Calculations on Nb3W2 (space group C2/m) (on the lattice of V3W2) with LDA yield a density of states within about 0.2 eV of the Fermi level of 0.491 states/eV per atom.